crystal & space group & system & functional & remark & result \\
\hline
W(110) with no preadsorbed species & - & band of the skeletal bend at C bonded to O, Ru and two W (mixed with the symmetric Ru-C stretch of CH2 bonded to C and Ru; 2 modes per cell) at the reacting site after the step Ru(dmbd)(CO)3 → Ru(dmbd)(CO)2* + CO* (dmbd = 2,3-dimethylbutadiene), 1.1 nm² surface cell & GGA-PBEsol & not checked against measurements; the product may have lower forms & IR intensity per cell from the dynamic dipole normal to the surface 2.6 km/mol \\
tantalum & Im-3m, #229 & Co substituting for Ta at a ⟨100⟩ edge dislocation, b = ⟨100⟩, line direction ⟨011⟩, slip plane (011), defect spacing of 9.3 Å along the line & r2SCAN on PBEsol geometries & this method missed its lab check & binding energy to the dislocation (positive = attractive) 1.69 eV \\
cobalt disilicide & Fm-3m, #225 & freestanding 1.24-nm-thick (100)-oriented thin film, thickness 9 atomic layers, two Si-terminated surfaces, plus an ordered top-side O adlayer, areal density 7.1 at./nm², T = 300 K, I ∥ [011] & RPBE on rescaled r2SCAN geometries & not checked against measurements & ballistic electrical conductance per unit transverse length 8.92 G₀/nm; Sharvin conductance per unit cross section G$_{Sh}$/A 0.550 ×10¹⁵ S/m²; (G$_{bal}$/A)/(G$_{bal}$/A)_bulk 0.703; σ/σ$_{bulk}$ in the constant relaxation time approximation with τ = τ$_{bulk}$ 0.488; ratio of majority-spin to total ballistic conductance 54 %; ballistic conductance normalised by that of the bare film for the same transport direction 0.657 \\
β-Si3N4(0001) with 6.0 NH2 and 6.0 NH per nm² & - & band of the Si-N stretch of NH bonded to Hf and Si (mixed with the twist of NH2 bonded to Hf and Si; one mode per cell) at the reacting site after the step N-H* + N-Hf(NH2)3* → (N)2Hf(NH2)2* + NH3 (earlier: HfCl4 binds at N-H and loses Cl as HCl, then NH3 replaces the grafted group's Cl with NH2, releasing HCl (three times)), 1.5 nm² cell & r2SCAN+rVV10 & such values missed their lab check in r2SCAN+rVV10; the product may have lower forms & harmonic vibrational frequency 886 cm⁻¹ \\
dissociation of adsorbed H$_2$O into adsorbed OH and H on C$_6$H$_6$-precovered Mo(321) (1.2 C$_6$H$_6$ per nm²) & - & supercell area of 1.67 nm² & rev-vdW-DF2 & - & O-H bond length in the transition state (breaking bond) 1.26 Å; ν$_{imag}$ of the transition state (magnitude, slab frozen) 1382 cm⁻¹; net Bader charge on the adsorbate in the activated complex -0.43 e; ZPE correction to the forward barrier -0.20 eV \\
SnO$_2$ (P42/mnm) doped on the O site at an atomic ratio S/(S + O) = 1.04% (5.7×10²⁰ cm⁻³) & - & periodic neutral doping, host r2SCAN lattice, single mirror plane at the site, without spin-orbit coupling & r2SCAN meta-GGA & not checked against measurements; another form is close in energy, and other methods may prefer it & calculated average energy of the S p in-gap band measured from the valence-band maximum 0.39 eV; calculated bottom of the S p level in the gap, above the valence band edge 0.38 eV; calculated top of the S p level in the gap, above the valence band edge 0.41 eV; occupancy of the S p level in the band gap 100 %; S share of the in-gap S p level 47 % \\
interstitial Rh in amorphous GeSe$_2$ & - & lowest-energy site per supercell, averaged over supercells & PBEsol on r2SCAN geometries & not checked against measurements; a learned potential made the glass; the guest binds to a flaw of the glass in some cells; an electronic state is unsure & donor level (+1/0) above E$_v$ 0.51 eV; acceptor level (0/-1) above E$_v$ 0.64 eV \\
B-niobium(V) oxide & C2/c, #15 & fluorine at an interstitial site (F$_{\mathrm{i}}$) & r2SCAN with HSE06 band edges & a lower state may be missing; a charge may not be stable; the host's gap is unsure; the carriers probably lie mostly on the host's atoms; the guest may have taken a host atom's site & transition level (+4/+3) above E$_v$ 1.16 eV; transition level (+4/+3) below E$_c$ 2.90 eV; triple donor level (+3/+2) above E$_v$ 1.16 eV; triple donor level (+3/+2) below E$_c$ 2.90 eV \\
amorphous In-Ga-Zn oxide (In:Ga:Zn = 1:1:4) & - & O atom (neighbours Zn at 1.94 Å (which has 4 O), Zn at 2.02 Å (4 O), Zn at 2.13 Å (3 O), In at 2.15 Å (5 O); 2.59 Å from the defect) at an O vacancy (charge 0; the missing O was bonded to 1 In and 3 Zn; nearest metals Zn at 1.5 Å, Zn at 1.6 Å, Zn at 1.6 Å, In at 2.4 Å and Zn at 3.6 Å), 1 eV broadening, energy scale calibrated to ZnO's measured peak & LAK with a full core hole on r2SCAN geometries & not checked against measurements; a learned potential made the glass & absolute height of the 1st of 2 peaks in the oxygen K-edge absorption spectrum 1.21 Mb; O K-edge XAS peak cross-section (peak 2 of 2) 0.47 Mb \\
4H-SiC & P63mc & interstitial Ta, 4H polytype, charge +2, spin 1/2, about Cs symmetry, nucleus: Ta with 6 C at 2.03 to 2.50 Å and 5 Si at 2.26 to 2.51 Å, part of the defect and with the most spin & HSE06 hybrid DFT & - & Voronoi spin population of the atom 0.388 electrons; s-orbital spin population in the atom's PAW sphere 0.061 electrons; atomic d spin population ρ$_d$ (PAW sphere) 0.399 electrons; f component of the site's PAW-sphere spin magnetisation 0.002 electrons \\
α-cristobalite SiO$_2$(101) with 4.9 Q³ silanols/nm² & - & N atom (in C9H17N2O3Zr; bonded to 2 C and Zr; one of 2 alike) of the adsorbed product of the step O-Zr(C5H5)(NMe2)2* + O3 → O-Zr(NMe2)2(C5H5O3)* (earlier: ZrCp(NMe2)3 binds at O-H and loses NMe2 as HNMe2), surface coverage 0.61 nm⁻² & PBEsol ΔSCF on r2SCAN+rVV10 geometries & not checked against measurements; the product may have lower forms & N 1s CLS relative to gas-phase ZrCp(NMe2)3 reference (N bonded to 2 C and Zr, mean over 3 atoms) 0.45 eV \\
cluster of 2 Nb atoms on a MoTe$_2$ monolayer & - & lowest-energy geometry found, no chemical reaction with the support & rev-vdW-DF2 & the same calculation in r2SCAN+rVV10 missed its lab check; rests on an intact structure that is metastable against reacting with the surface; the program warned about an electronic state; the flat form isn't level & mean adsorption energy per atom relative to free atoms (positive = exothermic) 3.56 eV \\